Cs3NiGa4 (Pmmn, orthorhombic) by PBE → length of lattice vector a 7.425 Å, lattice parameter b 13.84 Å, lattice parameter c 6.043 Å
Sr2HfRuO6 (I4/m, tetragonal) by PBE (remark: doubtful: it includes the strain energy of another functional's geometry) → ΔHf -2.57 eV/atom
MoSnTe4 (P-6m2, hexagonal), keeping the MoVTe4 lattice by rev-vdW-DF2 → average nearest-neighbour interatomic distance 2.866 Å, average of the 6 shortest interatomic distances from the Sn site 3.016 Å
HfTa3O8 (Pmmm, orthorhombic), -4.5% [010] uniaxial strain by PBEsol → length of lattice vector a 3.079 Å, lattice parameter b 6.585 Å, lattice parameter c 6.894 Å, theoretical density 10.09 g cm⁻³, average nearest-neighbour interatomic distance 2.000 Å, shortest bond length from O to its first coordination sphere 1.959 Å
ZnHgBr4, ultrathin sheet, strained +1.2% along both in-plane axes by PBE+D4 → direction-averaged hole mass mh (harmonic mean) 0.833 m_e, strain energy per atom 1.468 meV/atom, average in-plane stress σ2D (+ tensile, − compressive) 0.492 N/m
Si8C7Ge (Pm, monoclinic), -0.75% [010] uniaxial strain by PBEsol → length of lattice vector a 5.543 Å, lattice parameter b 3.111 Å, lattice parameter c 10.51 Å, theoretical density 3.496 g cm⁻³, average nearest-neighbour interatomic distance 1.911 Å, shortest bond length from Ge to its first coordination sphere 2.189 Å
In2GaAl3Sb6 (P3m1) by r2SCAN → computed band gap 0.35 eV
antimony(III) oxyfluoride (P2_1/c, monoclinic) by HSE06@PBE → computed band gap 3.99 eV